DFT results

| crystal | theory | result |
|---|---|---|
| Sn-doped a-Zr0.50Si0.50/Si contact (sample 2, dopant on Si site 1 in plane 4, with 4 Si neighbors) | a tunnelling model on HSE06+SOC | base-10 logarithm of the contact resistivity in Ω·cm² -9.01 |
| Σ5(310) GB of Cu with the loose-site Cu atom replaced by O | r2SCAN meta-GGA | per-defect segregation energy -0.67 eV; excess volume per unit grain boundary area 1.07 Å |
| oxygen on the (111) face of iridium after a 30-langmuir dose of O2 at 200 K | the mean of r2SCAN and BEEF-vdW | adsorption energy E_ads of the final O adatoms -1.26 eV; average oxygen chemisorption energy -1.38 eV |
| (10-12) grain boundary in Ru with a vacancy at the expanded site | r2SCAN (on a learned potential's structure, mesh ang: 32) | per-defect segregation energy -0.42 eV |